Simulation summary

host O atom near the interface of a-HfO$_2$ on a-InGaZn$_4$O$_7$, 4.0 Å into the amorphous InGaZn4O7 from interface 1, total charge +1, reaction: O-H → H on another O, sought towards the channel's middle by r2SCAN + harmonic transition-state theory (remark: one path at one site in one model; only H's modes are counted; no tunnelling; not checked against measurements) -> forward-rate isotope ratio, H over D, at T = 125 °C 3.3, forward-rate isotope ratio, H over D, at T = 400 °C 2.2, deuterium kinetic isotope effect (k$_H$/k$_D$) for the backward reaction at 125 °C 3.5, deuterium kinetic isotope effect (k$_H$/k$_D$) for the backward reaction at 400 °C 2.3
gas-phase dissociative ionization e⁻ + ZnMe(CF3) → ZnMe⁺ + CF3 + 2 e⁻ by r2SCAN-D4//ωB97X-D3(BJ) (remark: not checked against measurements) -> 0 K thermochemical threshold energy 10.43 eV
bixbyite In2O3 in Ia-3, interstitial O, net spin 1 μB at charge -1 and 0 μB at charge -2 by HISS (remark: one charge is never the lowest (negative U); the host also self-traps holes; from an extrapolated curve; such barriers missed their lab check, and real ones can be far lower) -> hole capture barrier E$_b$ (classical, CCD, initial charge state q = -2) 0.37 eV
homogeneous gas-phase silylation step SiH$_3$Cl + SiH$_4$ → Si$_2$H$_6$ + HCl by transition-state theory with Eckart tunneling on ωB97M-V//ωB97X-D3(BJ) (remark: not checked against measurements) -> base-10 logarithm of the limiting high-pressure rate constant k$_∞$ in cm³ molecule⁻¹ s⁻¹ at 100 °C -47.0, base-10 logarithm of the limiting high-pressure rate constant k$_∞$ in cm³ molecule⁻¹ s⁻¹ at 200 °C -39.6, base-10 logarithm of the limiting high-pressure rate constant k$_∞$ in cm³ molecule⁻¹ s⁻¹ at 300 °C -34.7, base-10 logarithm of the limiting high-pressure rate constant k$_∞$ in cm³ molecule⁻¹ s⁻¹ at 400 °C -31.3
the reaction BH2F* → BHF* + H* on Mo(110) by harmonic transition-state theory on rev-vdW-DF2 (remark: this method missed its lab check on barriers) -> base-10 logarithm of the per-site reverse rate constant in s⁻¹ at 300 °C and unit coverages 9.1, log10 of the reaction probability per gas-surface collision at 300 °C 0.0
sapphire (Al$_2$O$_3$), C at the O position, defect charge -2, conc. 1E20 cm-3, w/o free-carrier scattering, directional avg. by r2SCAN + T-matrix and Boltzmann transport (remark: this method missed its lab check on dopants that give free carriers; the change in the bonds probably reaches beyond the atoms calculated) -> lattice thermal conductivity at room temperature with defect scattering from the mass difference only 39.4 W/(m K)
half-Heusler CaAuBi, r²SCAN geometry by r2SCAN + Boltzmann transport with a constant mean free path (remark: not checked against measurements; without dispersion, so weakly bound layers or chains may lie too far apart) -> transverse ordinary magnetoresistance Δρ/ρ$_0$ (three-axis mean, B × mean free path = 100 T·nm) 5.0 %, transverse ordinary magnetoresistance Δρ/ρ$_0$ (three-axis mean, B × mean free path = 1000 T·nm) 230 %, longitudinal orbital MR ratio [ρ(B) − ρ(0)]/ρ(0) at Bℓ = 100 T nm, three-axis mean 4.9 %, longitudinal orbital MR ratio [ρ(B) − ρ(0)]/ρ(0) at Bℓ = 1000 T nm, three-axis mean 120 %
amorphous Si$_3$N$_4$ with 4.3 NH$_2$ and 4.3 NH per 100 Å² of surface, reaction [C2H3O2]* + Ru(dmbd)(CO)3 → [C2H3O2]Ru(dmbd)(CO)2* + CO (Ru(dmbd)(CO)3 = tricarbonyl(2,3-dimethylbutadiene)ruthenium) at a full inhibitor layer of acetic acid (bound by AcOH + NH2* → C2H3O2* + NH3; 4.3 per nm²), 1.16 nm² of surface per supercell by optB88-vdW//r2SCAN+rVV10 (remark: not checked against measurements; a spectator ligand has slipped on or left its metal; its edge-sharing tetrahedra may be unusually reactive; one patch of a glass that a learned potential made; the slab has a lower form) -> energy of the separated products relative to the separated reactants 1.04 eV
gas-phase dissociation Ta(NEt)H3⁺ → TaH3 + NEt⁺ (rearranged) by ωB97M-V//ωB97X-D3(BJ) (remark: not checked against measurements; unsure, as CCSD(T) disagrees) -> D(0 K) 4.08 eV
Si(100)-(2×1):Cl with one Cl per dimer atom, inhibitor layer of butanethiol (bound by BuSH + Cl* → C4H9S* + HCl), 1.18 nm² of surface per supercell by r2SCAN+rVV10 (remark: this method missed its lab check on layers' densities and losses; the full layer is unfavourable at 200 °C and 100 Pa; this layer may not form) -> θ$_{sat}$, until sites run out or further molecules gain over 0.5 eV less than the first 6.8 molecules per nm²
Ti$_2$N in P4$_2$/mnm, No. 136, F in an interstitial position, HF and H$_2$ partial pressures of 1 bar each, compound formation neglected by RPBE on rescaled r2SCAN geometries (remark: not checked against measurements) -> base-10 logarithm of the solid solubility of fluorine at 100 °C in atoms per matrix atom -12.6, base-10 logarithm of the solid solubility of fluorine at 400 °C in atoms per matrix atom -9.0, base-10 logarithm of the solid solubility of fluorine at 800 °C in atoms per matrix atom -7.2
amorphous SiO2 with 4.1 OH per nm², reaction C3H9OSi* + H* → C3H10OSi at a full inhibitor layer of (dimethylamino)trimethylsilane (bound by SiMe3(NMe2) + H* → SiC3H9* + C2H7N; 2.8 per nm²), 1.45 nm² cell by r2SCAN+rVV10 (remark: this method missed its lab check on layers' densities and losses; a lower path may exist; an unconfirmed saddle; one patch of a glass that a learned potential made; the slab has a lower form) -> barrier height 1.49 eV
organosilicate glass (SiCOH) with one methyl group to three Si (modelled as Si30C10O55H30), one NO molecule, at one cell's bottleneck, centred 1.66 Å from the nearest atom of the undisturbed glass, closest contact N to H 2.18 Å by r2SCAN+rVV10 (remark: not checked against measurements; the glass is a bond-switching model; the search can miss sites where the gas takes an electron or reacts; the barrier is only a lower bound for its path; the top is approximate, as no saddle converged) -> bottleneck energy of the easiest permeation path through the glass, relative to the permeant in vacuum 0.25 eV, E$_a$ for diffusion (highest transition state on the easiest route through the glass vs. the most stable site) 0.56 eV, change in the permeation barrier due to zero-point motion 0.04 eV
hydroxylated monoclinic ZrO2(-111), with 4.5 bridging OH per nm², reaction O-H* + Ru(EtCp)2 → O-Ru(EtCp)* + EtCpH (Ru(EtCp)2 = bis(ethylcyclopentadienyl)ruthenium) at a full inhibitor layer of aniline (bound by aniline + OH* → C6H6N* + H2O; 2.3 per nm²), 1.33 nm² cell, gas at 10 Pa by transition-state theory on r2SCAN+rVV10 (remark: not checked against measurements; from a constrained structure, not a true saddle; with estimated vibrations) -> log10 of the net rate per site in s⁻¹ at 150 °C, ignoring competing reactions -14.3, log10 of the net rate per site in s⁻¹ at 250 °C, ignoring competing reactions -12.0, log10 of the net rate per site in s⁻¹ at 350 °C, ignoring competing reactions -10.3
TiBr$_2$ on the Si-terminated C49-TiSi$_2$(021) surface (a < c < b) by RPBE//rev-vdW-DF2 (remark: the same calculation in rev-vdW-DF2 missed its lab check) -> formation energy E$_f$ with respect to solid titanium and gaseous HBr and H$_2$ -3.22 eV
In-Ga-Zn oxide (amorphous, 1:1:2 metal atomic ratio), Zn atom (neighbours O at 1.96, 1.98, 2.03 and 2.03 Å; nearest metal Zn at 3.08 Å; 2.02 Å from the defect) at an O vacancy (charge +1; the missing O was bonded to 2 Ga and 1 Zn; nearest metals Ga at 1.5 Å, Ga at 1.8 Å, Zn at 2.0 Å, In at 3.2 Å and Zn at 3.2 Å) by HSE06 on r2SCAN geometries (remark: not checked against measurements; a learned potential made the glass; the structure isn't a minimum in HSE06; the isotropic part lacks core polarization; this form is never the stable one in HSE06) -> a$_{iso}$(⁶⁷Zn) -12.7 MHz, smallest-magnitude ⁶⁷Zn A-tensor principal component -9.8 MHz, ⁶⁷Zn hyperfine coupling A$_{yy}$ (intermediate-magnitude principal value) -13.7 MHz, largest-magnitude principal component of the zinc-67 hyperfine interaction -14.7 MHz
OH-covered wurtzite CoO(0001) (5.7 bridging OH/nm²) as a model for the native oxide on Co, tetrakis(dimethylamido)hafnium adsorbed on a full inhibitor layer of acetylacetone (enol) (bound by Hacac + OH* → C5H7O2* + H2O; 2.8 per nm²), 1.40 nm² slab cell, gas phase at 10 Pa by transition-state theory on optB88-vdW//r2SCAN+rVV10 (remark: not checked against measurements; this method nearly closes the oxide's gap; with estimated vibrations) -> log10 of the equilibrium fractional coverage by the intact molecule at 250 °C, ignoring reactions -7.1
exit-channel complex of the gas-phase IrCl(CO)$_3$ + Zn(C$_2$H$_5$)$_2$ → Ir(C$_2$H$_5$)(CO)$_3$ + Zn(C$_2$H$_5$)Cl ligand exchange, S = 0 by ωB97M-V//ωB97X-D3(BJ) (remark: not checked against measurements) -> relative enthalpy at 298 K (vs. separated reactants) -95.6 kJ mol⁻¹
nickel grain-boundary diffusion along the CSL Σ5 (210)[001] symmetric tilt boundary in face-centred cubic silver by GGA-PBEsol (remark: the same calculation in r2SCAN missed its lab check) -> relative energy of substitutional Ni, referenced to the most stable Ni state there 0.00 eV, excess energy of the Ni_Ag–V_Ag defect complex over the most favorable Ni state there 0.08 eV
gaseous CdCl2, name: cadmium dichloride by B2GP-PLYP-D3(BJ)//ωB97X-D3(BJ) (remark: not checked against measurements) -> IE_ad 11.30 eV, vertical first electron affinity 0.61 eV, adiabatic electron affinity EA_ad 1.53 eV, first VDE of the corresponding monoanion 2.62 eV
the gas-phase silylation Nb(CH3O)5 + Si2H6 → Nb(CH3O)4(SiH3) + SiH3OCH3 by transition-state theory with Eckart tunneling on ωB97M-V//ωB97X-D3(BJ) (remark: not checked against measurements) -> log10 P$_{rxn}$ (per collision, T = 100 °C, high-pressure limit) -17.4, log10 P$_{rxn}$ (per collision, T = 200 °C, high-pressure limit) -15.1, log10 P$_{rxn}$ (per collision, T = 300 °C, high-pressure limit) -13.6, log10 P$_{rxn}$ (per collision, T = 400 °C, high-pressure limit) -12.5
Ni$_2$Si in Pnma, No. 62, native Ni interstitial by RPBE + transition-state theory with r2SCAN vibrations (remark: the same calculation in r2SCAN missed its lab check on diffusion in compounds) -> lg D of the migrating defect in the [010] direction (b axis), D in cm² s⁻¹, 300 °C -4.8
TiN(100) (clean surface), reaction MoOF4 → MoOF3* + F* at a full inhibitor layer of acetylacetone (enol) (bound by Hacac → C5H7O2* + ½ H2; 3.4 per nm²), less one molecule per cell,, 1.78 nm² slab cell, gas phase at 10 Pa by transition-state theory on rev-vdW-DF2//r2SCAN+rVV10 (remark: not checked against measurements; its electronic state is in doubt; with estimated vibrations) -> log10 of the net rate per site in s⁻¹ at 250 °C, ignoring competing reactions 4.2, log10 of the net rate per site in s⁻¹ at 400 °C, ignoring competing reactions 4.2, log10 of the net rate per site in s⁻¹ at 550 °C, ignoring competing reactions 4.1
gas-phase dissociation BHMe2 → BMe2 + H by CCSD(T)//ωB97X-D3(BJ) (remark: not checked against measurements) -> ΔE$_{diss}$(0 K) 4.42 eV
gaseous pyrazine by ωB97M-V//ωB97X-D3(BJ) (remark: more diffuse functions might bind the anion more; the ion is at best metastable) -> N 2p weight in the excess-electron MO of the relaxed anion 60 %, C 2p weight in the excess-electron MO of the relaxed anion 36 %, root-mean-square radius of the excess electron's orbital at the optimized anion geometry 1.9 Å
entrance-channel complex of the gas-phase TaCl$_5$ + AlH(CH$_3$)$_2$ → TaHCl$_4$ + Al(CH$_3$)$_2$Cl exchange reaction, S = 0 by r2SCAN-D4//ωB97X-D3(BJ) (remark: not checked against measurements) -> relative enthalpy at 298 K (vs. separated reactants) -73.3 kJ mol⁻¹
cubic Y$_2$O$_3$ in Ia-3, No. 206, vacancy-mediated Ti diffusion on the Y sublattice, path: the lowest for long-range travel, charge -2 by r²SCAN (remark: a rival form or path lies close; not checked against measurements) -> migration energy E$_m$ at ΔV/V$_0$ = -1.5% (hydrostatic) 2.815 eV, migration energy E$_m$ at ΔV/V$_0$ = +1.5% (hydrostatic) 2.677 eV, migration energy at -2% biaxial strain in the (001) plane for the most favorable orientation 2.615 eV, migration energy at +2% biaxial strain in the (001) plane for the most favorable orientation 2.375 eV, E$_m$ under [110] uniaxial stress at -1% strain (most favourable orientation) 2.756 eV, E$_m$ under [110] uniaxial stress at +1% strain (most favourable orientation) 2.643 eV
bare Ru(0001) slab, reaction Hf(NEtMe)4 → Hf(NEtMe)3* + NEtMe* (Hf(NEtMe)4 = tetrakis(ethylmethylamido)hafnium) at a full inhibitor layer of ethanol (bound by EtOH → C2H5O* + ½ H2; 5.7 per nm²), 1.57 nm² slab cell, gas phase at 10 Pa by transition-state theory on optB88-vdW//r2SCAN+rVV10 (remark: not checked against measurements; a product has no bond to the surface, and might desorb; an unconfirmed saddle; includes a rearrangement of the surface; the inhibitors move aside, over an unknown barrier; with estimated vibrations) -> log10 of the net rate per site in s⁻¹ at 150 °C, ignoring competing reactions -24.0, log10 of the net rate per site in s⁻¹ at 250 °C, ignoring competing reactions -20.8, log10 of the net rate per site in s⁻¹ at 350 °C, ignoring competing reactions -18.5
SiBrCl$_2$(ads) → SiCl$_2$(ads) + Br(ads) on Si-terminated NbSi$_2$(10-12) by RPBE//rev-vdW-DF2 -> forward activation barrier from the adsorbed reactant 0.17 eV
glassy InGaZnO$_4$, Ga atom (neighbours O at 1.86, 1.88 and 1.89 Å; H at 1.56 Å; nearest metal Ga at 3.05 Å; 1.56 Å from the defect) at an O vacancy holding two H (charge +1; as one H on metal and a hydroxyl; the missing O was bonded to 1 In and 2 Ga; nearest metals Ga at 2.0 Å, Ga at 2.2 Å, In at 2.3 Å, Zn at 2.9 Å and Zn at 3.0 Å) by r²SCAN (remark: a learned potential made the glass; it may ionize in a larger cell; this form is never the stable one in HSE06) -> l = 0 component of the spin population in the atom's PAW augmentation sphere 0.008 electrons, α minus β p-electron population in the atom's PAW sphere 0.010 electrons, on-site d spin population (PAW sphere) 0.001 electrons
gas-phase reaction GeEt4 + NH3 → GeEt3(NH2) + C2H6 by CCSD(T)//PBE0-D3(BJ) (remark: not checked against measurements) -> 298 K reaction enthalpy -22.7 kJ mol⁻¹
pseudomorphic Re on Ta(100) by rev-vdW-DF2 (remark: the same calculation in r2SCAN+rVV10 missed its lab check on wetting) -> differential formation energy per atom of monolayer 1, unstrained bulk metal reference (wetting if negative) 0.18 eV, formation energy per atom of monolayer 2 relative to the unstrained bulk metal 0.38 eV, formation energy per atom of monolayer 3 relative to the unstrained bulk metal 0.15 eV, change in surface energy on adding the first monolayer, relative to the bulk metal 0.27 J/m², binding energy per atom of the first monolayer relative to free atoms (positive = bound) 7.90 eV, overlayer-to-subsurface energy difference per atom, E$_{sub}$ − E$_{surf}$, for the first ML capped by one substrate layer -0.64 eV